GGA-PBE run on ordered Ge0.25Si0.75C (space group P3m1) finished: mixing energy relative to Ge5Si3 and C5Si3 in the P3m1 structure = -142.8 meV/atom